Calculated properties

| Formula | Symmetry | Case | Theory | Remark | Average DOS within approximately ±0.2 eV of the Fermi level [states/eV per atom] |
|---|---|---|---|---|---|
| MgPtIn4 | I4/mcm | (100) surface, 6.9 Å film | vdW-DF2 | doubtful | 0.453 |
| orthorhombic La₂PtPd₂(010) surface | Immm | d_slab = 13.3 Å | rev-vdW-DF2 | - | 0.743 |
| trigonal CoSe₂ | P3̄m1 | 2D sheet, 2-layer slab | r2SCAN+rVV10 | - | 0.616 |
| MgNiSi | P4/nmm | (100) surface, 5.8 Å film | r2SCAN meta-GGA | doubtful | 0.442 |